Q: What does r²SCAN give for paraelectric hexagonal YGaO3?
A: The ρ is 5.55 g/cm^3, the decomposition energy (negative if stable) is 56 meV atom⁻¹ and the cohesive energy (E_coh) is 6.07 eV atom⁻¹.

Task: estimate the r²SCAN result for Ag1 Li1 S1 (Cmme, no. 67).
Answer: ρ 4.27 g/cm^3, decomposition energy (negative if stable) -9 meV atom⁻¹ and cohesive energy (E_coh) 3.29 eV atom⁻¹

Q: What does r²SCAN give for Al1 Ba1 Cr1 P2 (P42/mmc, no. 131)?
A: The ρ is 4.38 g/cm^3, the decomposition energy (negative if stable) is 39 meV atom⁻¹ and the cohesive energy (E_coh) is 4.04 eV atom⁻¹.

Task: estimate the r2SCAN+U result for Sr2InMoO6 (P21/c).
Answer: ρ 6.02 g/cm^3 and decomposition energy (negative if stable) 5 meV atom⁻¹

Task: estimate the r2SCAN+rVV10 result for Br3 Gd1 Xe1 (I4132, no. 214).
Answer: ρ 4.45 g/cm^3, decomposition energy (negative if stable) 26 meV atom⁻¹ and cohesive energy (E_coh) 3.45 eV atom⁻¹

Q: What does GGA-PBE give for Bi3 Ca1 Cs2 (P63/mmc, no. 194)?
A: The ρ is 6.22 g/cm^3, the decomposition energy (negative if stable) is 38 meV atom⁻¹, the cohesive energy (E_coh) is 2.31 eV atom⁻¹ and the total DOS at the Fermi energy is 0.38 per eV per atom.

Task: estimate the r²SCAN result for Ag1 Cs2 F6 Tl1 (Fm-3m, no. 225).
Answer: ρ 5.98 g/cm^3, decomposition energy (negative if stable) -25 meV atom⁻¹ and cohesive energy (E_coh) 3.48 eV atom⁻¹

Task: estimate the r²SCAN result for potassium hexafluoroantimonate (KSbF6) (R-3, no. 148).
Answer: ρ 3.12 g/cm^3 and cohesive energy (E_coh) 3.84 eV atom⁻¹
In experiments on KSbF6 (cubic, Ia-3), the density is 3.457 g/cm³.

Task: estimate the GGA-PBE result for F6 Na1 Y1 Zn1 (R3, no. 146).
Answer: ρ 3.47 g/cm^3, decomposition energy (negative if stable) 53 meV atom⁻¹ and cohesive energy (E_coh) 4.65 eV atom⁻¹

Task: estimate the r²SCAN result for Cd4 La3 Mg4 (R-3m, no. 166).
Answer: ρ 5.49 g/cm^3, cohesive energy (E_coh) 2.33 eV atom⁻¹ and total DOS at the Fermi energy 0.417 per eV per atom

Q: What does r²SCAN give for Fe1 N2 Sm1 (Cmcm, no. 63)?
A: The ρ is 7.30 g/cm^3 and the decomposition energy (negative if stable) is 36 meV atom⁻¹.

Task: estimate the GGA-PBE result for As2 La1 Li3 (P-3m1, no. 164).
Answer: ρ 4.44 g/cm^3, decomposition energy (negative if stable) -26 meV atom⁻¹ and cohesive energy (E_coh) 3.53 eV atom⁻¹